DFT results

TaNiGa2 [P4/mmm]
functional: PBEsol
volume: 14.2 Å³/atom